Simulation summary

K2TlBr3 (potassium thallium bromide) (#71), (001) surface plane, 20.9 Å thick / WC (remark: doubtful: it includes the strain energy of another functional's geometry) / surface energy: 0.20 J m-2
Mn-Sn compound MnSn2 (#140) / MACE-MPA-0 (machine-learned potential) / heat of formation: -0.02 eV atom⁻¹ [measured: formation enthalpy = -27.4 kJ/mol (tetragonal, 298 K)]
Ba-Pt-Ga compound Ba3Pt7Ga2 (#12) / HSE06 hybrid DFT (remark: doubtful: it includes the strain energy of another functional's geometry) / heat of formation: -0.92 eV atom⁻¹
La-Au compound LaAu6 (#15) / BEEF-vdW / DOS near E_F (about ±0.4 eV): 0.383 states/eV per atom
YPd7Si2 (yttrium palladium silicide) (#139), (100) surface plane, 6.0 Å thick / DFT (PBEsol) / DOS near E_F (about ±0.2 eV): 0.398 states/eV per atom
K2TlInO4 (potassium thallium indium oxide) (#10), Tl-site Cd, 1-in-6 replacement / DFT-LDA / M_tot per cell: 1 Bohr magnetons / largest local spin magnetic moment μ_spin: 0.175 Bohr magnetons
Y-Zr-Zn compound YZr5Zn6 (#71), (001) surface plane, 21.2 Å thick / r2SCAN meta-GGA / work function Φ: 4.14 eV
Ti-Cu compound TiCu5 (#216) / optB88-vdW / mean atomic volume: 12.9 Å³/atom
Hf-Zr-V-Bi compound Hf3Zr3VBi2 (#157), neutral vanadium self-interstitial, 27-atom supercell, elemental reference states / r2SCAN+D3(BJ)-ATM+SOC (remark: doubtful: it includes the strain energy of another functional's geometry) / formation energy: 2.66 eV
Ti2InN MAX phase, In-site Hf, with 12.5% hafnium / r2SCAN meta-GGA / DOS near E_F (about ±0.4 eV): 0.561 states/eV per atom
1T-TaS2 (P-3m1), Ti substituting for Ta, 1 in 9 / DFT-LDA (remark: doubtful: it includes the strain energy of another functional's geometry) / ΔE_sub: -0.89 eV
Ag2AuVTe4 (P-42m) / PET-OMat-S (machine-learned potential) / mean atomic volume: 33.5 Å³/atom
Ti2Si3Nb2C7 (#8), Nb-site Ta (site 2 of 2), 1-in-6 replacement / DFT (PBEsol) / DOS near E_F (about ±0.4 eV): 0.295 states/eV per atom
PtPdSe4 (platinum palladium selenide) (#12), 2D slab, 1 ML / r2SCAN+D3(BJ) / ionization energy: 5.80 eV
Ca2IrCuN (calcium iridium copper nitride) (#123), Ir-site Sn, 1-in-6 replacement / HSE06 hybrid DFT / ΔE_sub: 2.09 eV
Zr2VCN2 (010) (#44), 6.7 Å thick / DFT (PBEsol) / average nearest-neighbor distance: 2.137 angstrom / slab thickness between the outermost nuclei: 4.576 angstrom / minimum atomic pair distance r_min: 1.937 angstrom
Zr-Nb-Rh compound Zr2NbRh (#123), (110) surface plane, 9.3 Å thick / DFT (PBEsol) / DOS near E_F (about ±0.2 eV): 1.086 states/eV per atom
ordered W0.25Mo0.75Ru (11-20) (#187), 5.5 Å thick / AM05 / work function Φ: 3.99 eV
Hf2Co3Ge (hafnium cobalt germanide) (#194), (10-10) surface plane, 4.3 Å thick / optPBE-vdW / work function Φ: 4.13 eV
Lu2ScAlO6 (lutetium scandium aluminum oxide) (#146), neutral vacant Lu site (site 1 of 2), supercell size: 40 atoms / r2SCAN meta-GGA / mean outward NN displacement Δr around the defect: 0.110 angstrom / largest displacement magnitude among host-lattice atoms: 0.689 angstrom
Rb2NiSb2 (rubidium nickel antimonide), (100) slab, thickness ≈ 7 Å, indices referred to the ordered cell, Bi substituted for the outermost Sb / HLE16 / ionization energy: 2.84 eV
In2Ga2S3Te (#156), S-site I (site 1 of 3), 1-in-12 replacement / DFT-LDA (remark: doubtful: it includes the strain energy of another functional's geometry) / ΔE_sub: 0.92 eV
mcbirneyite (Cu3V2O8) / PBEsol+DMFT / highest long-lived on-site d-electron moment in the paramagnetic (PM) phase: 0.839 Bohr magnetons / largest instantaneous d-electron local moment: 0.943 Bohr magnetons
Ir5InAl4 (P4/mmm) / BLYP (remark: doubtful: it includes the strain energy of another functional's geometry) / heat of formation: -0.76 eV atom⁻¹